ordered Cd0.125Zn0.875O in P3m1, neutral V_{O} (site 1 of 8), supercell size: 48 atoms by HISS -> theoretical widest gap near the Fermi level 1.415 eV, theoretical gap between filled and empty levels 1.415 eV
B5N2PAs2 in Cm by MN15-L -> theoretical widest gap near the Fermi level 0.842 eV, theoretical gap between filled and empty levels 0.842 eV